Computed values

a-InGaZnO (In:Ga:Zn = 3:1:2), Ga atom (bonded to 5 O; to 4 O without the defect; 2.99 Å from the defect) at an O vacancy (charge +2; the missing O was bonded to 2 In and 1 Ga; nearest metals In at 2.2 Å, In at 2.5 Å, Ga at 3.0 Å, Ga at 3.1 Å and In at 3.3 Å)
functional: r²SCAN
remark: not checked against measurements; a learned potential made the glass; includes a lasting rearrangement of the glass; without the cell's charged background, about 0.2 eV higher per unit of positive charge; with the core hole its sign may differ
initial-state Ga 1s binding energy relative to the average for gallium in the defect-free film: -0.16 eV
initial-state Ga 1s core-level shift (CLS) from the same atom's binding energy in the pristine structure: -0.18 eV

gas-phase ion-pair formation e⁻ + Ti(NH2)3(NMe2) → Ti(NH2)3⁺ + NMe2⁻ + e⁻
functional: ωB97M-V//ωB97X-D3(BJ)
remark: not checked against measurements
thermodynamic energy threshold E_thr at 0 K: 9.07 eV